Calculated properties

CdDyGa (P-62m, No. 189) | DFT-r2SCAN | shear modulus 55.1 GPa | tensile modulus 133 GPa | transverse contraction ratio 0.21 | D_calc 8.75 g cm⁻³ | bulk modulus under hydrostatic loading 76.6 GPa | universal anisotropy index (5G_V/GR + KV/KR − 6) 0.16